DFT results

| Crystal | Space group | System | Functional | Remark | Result |
|---|---|---|---|---|---|
| trigonal InGaGe2Te6 | No. 149 | - | r2SCAN+D3(BJ)-ATM | - | formation enthalpy -0.21 eV per atom |
| rhombohedral CaNi2P2O8 | No. 148 | substitutional Ba impurity at the Ca site (Ba(Ca)), 1 of 4 replaced | HSE06 | - | calculated largest eigenvalue gap in the neighborhood of the Fermi level 5.592 eV; calculated energy separation between the highest filled and lowest empty states 5.592 eV; total magnetization of the cell 0.000 μB; max. atomic spin moment ms 1.757 μB |
| D024 TiPt3 | No. 194 | substitutional In impurity at the Ti site (In(Ti)) (site 1 of 2), 1 of 8 replaced | HSE06 | doubtful: the average over energy may be far from the value at the Fermi level itself, and can even change the other way | average DOS within approximately ±0.4 eV of the Fermi level 0.323 states/eV per atom |
| monoclinic Hf2CoSi2 | No. 12 | - | EV93 | - | average DOS within approximately ±0.2 eV of the Fermi level 0.634 states/eV per atom |
| tetragonal SrB2C2(100) surface | No. 140 | thickness t = 10.8 Å | HISS | doubtful: it includes the strain energy of another functional's geometry | surface formation energy 2.05 J/m² |
| orthorhombic CaSn2S5 | No. 59 | free-standing 2D crystal, 1L | PET-OMat-S+D3(BJ) (machine-learned potential) | - | cleaving energy 0.28 J/m² |
| orthorhombic Ca2Zn3Ga4Si | No. 21 | - | AM05 | - | average DOS within approximately ±0.4 eV of the Fermi level 0.257 states/eV per atom |
| Sc3CoAg2 | Cmmm | - | PBEsol | - | calculated bandgap 0.00 eV |
| tetragonal Na5BrI4 | No. 139 | - | PBEsol | - | effective mass of electrons 0.27 m₀ |
| cubic UCo | No. 199 | - | r²SCAN | - | formation enthalpy -0.14 eV per atom |
| CrWN2 | Cm | In substituting for Cr, 1 in 8 | PBEsol | - | average DOS within approximately ±0.4 eV of the Fermi level 0.456 states/eV per atom; spin polarisation of the electronic states near the Fermi level -3.07 %; total magnetization of the cell 3.237 μB; max. atomic spin moment ms 2.240 μB |
| cubic CaYAuGe(110) surface | No. 216 | thickness t = 5.0 Å | r²SCAN | - | electron affinity (EA) 2.75 eV |